Calculated properties

| crystal | space group | system | theory | remark | result |
|---|---|---|---|---|---|
| Al-substituted perovskite BaTiO$_3$ (1 Al_Ti + 1 H_i per 8 f.u.) | - | lowest arrangement found, stress-free, space group P1, pseudocubic axes a ≤ b ≤ c | DFT-LDA | not checked against measurements | a-axis lattice constant 3.916 Å; cell parameter along the b axis 3.953 Å; c-axis length 3.967 Å; volume per formula unit 61.41 Å^3; mean interoctahedral B–X–B bond angle 175.0 °; largest deviation of α, β or γ from 90° 0.4 ° |
| dinickel silicide (Ni$_2$Si) | Pnma | Mo diffusion via vacancies, on Ni's site, paired with a vacancy of Ni, axes b < a < c | r2SCAN meta-GGA | - | Bader charge on Mo at the saddle point 0.40 e; μ(Mo) at the transition state 0 Bohr magnetons; transition-state relaxation volume 7.6 Å^3; closest Mo-Si contact in the saddle-point configuration 2.39 Å; closest Mo-Ni contact in the saddle-point configuration 2.60 Å |
| luzonite-type Ga$_{0.75}$Al$_{0.25}$As | - | point defect Rh$_{Ga}$, an ordered alloy | r2SCAN meta-GGA | this charge state isn't settled | Bader charge of the Rh atom in charge state 0 -0.02 e; Bader charge of the Rh atom in charge state -1 0.00 e |
| cobalt metal (Co) | P6$_3$/mmc | in tension along [10-10], other stresses relaxed | DFT (PBEsol) | - | ΔV/V$_0$ at 1% tensile strain 0.4 %; ΔV/V$_0$ at 2.5% tensile strain 1.1 %; ΔV/V$_0$ at 5% tensile strain 2.3 %; ΔV/V$_0$ at 7.5% tensile strain 3.6 %; ΔV/V$_0$ at 10% tensile strain 4.9 % |